compound & space group & case & theory & calculated band gap Eg [eV] & measured \\
\hline
ZnSnN₂ (zinc tin nitride) & P3m1 & - & TPSS & 0.0 & - \\
HfSn₃O₆ & P4/mmm & - & optB88-vdW & 1.9 & - \\
TaNbAsP & Pc & - & AM05 & 0.0 & - \\
GaAl₂BN₄ & Pmm2 & - & HSE06@PBE & 3.1 & - \\
Cu₂InGaO₄ & P-3m1 & at 3 GPa & HSEsol & 1.9 & - \\
Sc2GaAlO6 & R3 & - & HSE06 & 6.3 & - \\
MgAlSe₂I & P2/m & strained +5.4% in shear between [001] and [010] & GW (G₀W₀@PBEsol) & 2.1 & - \\
BaSb₂ & P2₁/m & under biaxial strain of -1.5% in the (001) plane & r²SCAN & 0.0 & - \\
CdSnO₂ & Imma & - & PBE+D3(BJ) & 0.5 & - \\
Sr2HfRuO6 & P4/mmm & +1.5% biaxial strain in the (110) plane & optB88-vdW & 0.0 & - \\
CsInS₂ & I4/mcm & - & GW (G₀W₀@PBEsol) & 3.4 & - \\
BaTiO₃ (barium metatitanate) & Amm2 & under biaxial strain of -0.8% in the (001) plane & r²SCAN & 2.6 & unstrained BaTiO3 (tetragonal, P4mm): band gap 3.3 eV \\
YInN₂ & P3m1 & - & HSEsol & 1.5 & - \\
Al₄TeSeS₂ & P3m1 & 0% unlike-species pairs, P3m1 ordering & HSE06@PBE & 1.0 & - \\
MgBi & P-6m2 & under biaxial strain of -2% in the (0001) plane & PBEsol & 0.0 & - \\
Rb2MnF4 & I4/mmm & - & LDA & 1.9 & - \\